Computed values

r²SCAN ΔSCF on r²SCAN+rVV10 geometries gives a surface O atom (bonded to H and Zn, and to Hf of the adsorbate; donating an H bond to O; 0.5 Å above the adsorbate-free surface's top heavy atom) beside the adsorbed product of the step O-H* + Hf(NMe2)4 → O-Hf(NMe2)3* + HNMe2 on hydroxylated wurtzite ZnO(0001), with 5.6 bridging OH per nm² (coverage 0.92 per nm²) (remark: its lab check passed, but had no case like this; the slab has an unscreened polarization field; the product may have lower forms) a final-state contribution to the O 1s core-level shift relative to the substrate peak of 0.95 eV.